Simulation summary

At the rVV10 level, Tl2In3Cl2Br3 (Cm) (remark: doubtful: it includes the strain energy of another functional's geometry) shows an energy of mixing from Tl5Cl2Br3 and In5Cl2Br3 in the C2/m structure of 0.281 meV/atom.